Computed values

YAgSe2 in P-421m, (001) surface, ending in 2 Se over Y, from the bulk band edges
functional: r2SCAN
ionization potential (IP): 5.13 eV

Ca3AlN3 in P21/c, (001) surface, ending in Ca over N, from the bulk band edges
functional: HSE06
ionization potential (IP): 3.05 eV